Crystal & Symmetry & Theory & Volume [Å³ per atom] \\
\hline
orthorhombic Al5Pd6 & Immm & DFT (r2SCAN) & 14.8 \\
tetragonal Bi3SnSc8 & I4mm & MACE-MPA-0 (machine-learned potential) & 24.5 \\